Calculated properties

Within r2SCAN, a free-standing 0.88 nm thick (100) film of TaN (Fm-3m) (4 atomic layers, 300 K, current along [001]) (remark: not checked against measurements) is found to have a Sharvin conductance per unit width with EF shifted by -0.2 eV of 14.2 G₀/nm, a Sharvin conductance per unit width with EF shifted by -0.1 eV of 14.3 G₀/nm, a Sharvin conductance per unit width with EF shifted by +0.1 eV of 14.4 G₀/nm and a Sharvin conductance per unit width with EF shifted by +0.2 eV of 14.4 G₀/nm.

the splitting of the Si–H bond of the silicon-mimicking cluster Si(SiH3)2F-H by a water molecule with NH3 assisting in aqueous media (associative pathway, 3 additional explicit waters, etchant concentration 1 mol/L) was studied in DLPNO-CCSD(T)/CBS//B3LYP-D4 plus ωB97M-V/SMD solvation (remark: this method missed its lab check), where its Gibbs energy of activation at 25 °C taken as the largest increase from the reactants or any preceding minimum equals 67.7 kJ mol⁻¹ and its decadic logarithm of the Eyring–Polanyi rate per bond in s⁻¹ at 25 °C with etchant at 1 mol dm⁻³ equals 0.9.

Ca diffusion via vacancies in Ti2CN (#141) (atomically ordered alloy, impurity substituting for titanium and paired with a vacant titanium site) was studied in r2SCAN (remark: not checked against measurements; activation energies built on it missed their lab check), where its barrier to long-range 3D migration equals 4.40 eV and its peak energy of the highest impurity–vacancy exchange step, measured from the most strongly bound impurity–vacancy pair equals 3.59 eV.

Iridium substituting for bismuth in BiSbTe3 (P2/m, monoclinic) (atomically ordered alloy, each species in equilibrium with its pure elemental phase) was studied in HSE06 (remark: an unsure finite-size correction; a hybrid suits this metal reservoir poorly; not checked against measurements), where its midgap formation energy equals 0.19 eV, its stable charge state q at midgap EF equals 0.00 e and its ΔEf(q = 0) with the Fermi energy at the VBM equals 0.19 eV.

Within RPBE, ordered Mg-for-Ru substitution (1 per 16 Ru sites) in ruthenium (#194) (neutral Ru15Mg supercell, space group P-6m2, uniaxial tension along [0001], all other stress components relaxed) (remark: not checked against measurements; earlier instabilities weren't tested; the pure host has one before its peak) is found to have an ideal tensile strength (first maximum of the true stress) of 27.7 GPa, an engineering tensile strain at peak stress of 15 % and a change in ideal tensile strength relative to the pure host of -30.3 %.

Within r2SCAN+rVV10, single Zn atom on free-standing monolayer 1H-WSe2 with one Se of the top layer substituted by O (in its adsorbed configuration, reached from the upper face) (remark: this method missed its lab check) is found to have a vertical displacement from the sheet midplane, upward positive of 3.52 Å.

Within r2SCAN+rVV10, one C atom on unsupported pristine monolayer WS2 in the 1H phase (remark: barely checked against measurements; a lower state that displaces an atom of the sheet isn't counted) is found to have an Eb (most stable site, vs. free atom, positive when bound) of 2.60 eV.

Ir(acac)(CO)2 adsorbed on Ir(211) precovered with 7.7 CO per nm² (1.82 nm² cell, acac: acetylacetonate) was studied in rev-vdW-DF2 (remark: an adsorbed state may be short-lived; it may split as it lands), where its d_max(Ir-C) within the adsorbate equals 2.11 Å.

a shorted capacitor of tetragonal (P4mm) KNbO3 (001) between Pt(001) electrodes (16 cation planes thick, ending in NbO2 below and KO above, fcc Pt strained to fit the film, abrupt single-domain model, polarized toward the top interface, reached by spontaneous reversal from the opposite polarity, at the interface that the polarization points toward) was studied in r2SCAN+rVV10 (remark: not checked against measurements), where its distance along the interface normal from the film's last cations to the 1st electrode layer equals 2.59 Å, its rumpling of the electrode's first atomic plane equals 0.43 Å, its Q_Bader/A of the electrode's nearer half equals 0.20 e/nm², its average net Bader charge of the outermost O in the film equals -1.09 e and its max. height of film O above the film's terminating cation layer equals 0.14 Å.

Within ωB97M-V//r2SCAN+rVV10, the etch step CHF3(g) → CF2 (near the surface, with no covalent bond to it) + F (on 1 Ti) + H (on 1 O), with the surface's Ti-O parted (CHF3 breaking its C-F bond) on bare anatase TiO2(001) (1.28 nm² cell) (remark: not checked against measurements; a higher saddle may lie on the way; other bonds change too; the saddle covers only a later part of the step; the surface is metastable, as it has a lower form) is found to have an activation barrier relative to the adsorbed state of 0.80 eV, a transition state energy with respect to the separated reactants of 0.18 eV and an overall barrier height, max(Ej − Ei) for state j after state i of 0.80 eV.

Within r2SCAN, a Zn atom (bonded to 4 O; 3.52 Å from the defect) at an O vacancy (charge 0; the missing O was bonded to 1 In, 1 Ga and 2 Zn; nearest metals Zn at 1.8 Å, In at 1.9 Å, Zn at 1.9 Å, Ga at 2.5 Å and Zn at 3.4 Å) in a-InGaZnO (In:Ga:Zn = 1:1:2) (remark: such values missed their lab check; a learned potential made the glass; the sign means little, as η is near 1) is found to have a ⁶⁷Zn quadrupole coupling constant (C_Q) of -12.3 MHz and an EFG asymmetry parameter η of 0.90.

Interstitial H in alpha-quartz GeO2 (P3121) (net spin 1 μB at charge 0 and 0 μB at charge -1) was studied in HSE06 (remark: one charge is never the lowest (negative U); one vibration describes it poorly; such barriers missed their lab check, and real ones can be far lower), where its classical electron-capture energy barrier from the crossing of the configuration-coordinate curves, initial charge 0 equals 0.15 eV, its non-radiative electron-capture barrier by Marcus theory, starting from charge state 0 equals 0.12 eV and its Eb (Marcus), hole capture, q = -1 equals 0.59 eV.

Within r2SCAN, an O atom (bonded to 1 In and 2 Ga; to 1 In and 3 Ga without the defect; 3.30 Å from the defect) at interstitial H (charge -1; as a hydroxyl; nearest metals In at 2.7 Å, In at 2.9 Å, Ga at 3.1 Å, Ga at 3.2 Å and In at 3.2 Å) in amorphous In-Ga-Zn oxide (In:Ga:Zn = 1:2:1) (remark: not checked against measurements; a learned potential made the glass; metals trap two of the electrons, and in HSE06 such forms are almost never as stable as charge +1; includes a lasting rearrangement of the glass; without the cell's charged background, about 0.2 eV higher per unit of positive charge; with the core hole its sign may differ) is found to have an O 1s XPS binding energy shift (initial-state approximation) referenced to the mean of all O sites in the defect-free film of -0.42 eV and an initial-state O 1s core-level binding energy shift relative to the same atom in the defect-free structure of -0.19 eV.

a •N=Si2 center near the Si3N4 interface with polar Al0.25Ga0.75N surfaces (4.6 Å deep in a-Si3N4 on N-face Al0.25Ga0.75N (000-1), interface 2) was studied in r2SCAN (remark: one site in one model; shallow levels aren't counted), where its preferred charge state in the p-type limit (Fermi level at the Al0.25Ga0.75N VBM) equals 0.00 e and its thermodynamically stable charge state at EF = E_CBM in Al0.25Ga0.75N equals -1 e.

one Mn atom adsorbed on 6% biaxially tensile-strained free-standing pristine monolayer 1H-WSe2 was studied in rev-vdW-DF2 on r2SCAN+rVV10 geometries (remark: not checked against measurements; assumes that the spin changes freely), where its ΔE‡ for passage through the sheet from the most stable site equals 1.69 eV.

Within G0W0@ωB97X-D3(BJ)//ωB97X-D3(BJ), gaseous SbCl3(OMe2) (name: trichloro(dimethyl ether)antimony) (remark: not checked against measurements) is found to have an ionisation energy of occupied level 14, counted from the highest, degenerate levels grouped of 18.1 eV, an ionisation energy of occupied level 15, counted from the highest, degenerate levels grouped of 22.0 eV, an ionisation energy of occupied level 16, counted from the highest, degenerate levels grouped of 24.2 eV, an ionisation energy of occupied level 17, counted from the highest, degenerate levels grouped of 24.5 eV, an ionisation energy of occupied level 18, counted from the highest, degenerate levels grouped of 25.6 eV and an ionisation energy of occupied level 19, counted from the highest, degenerate levels grouped of 32.7 eV.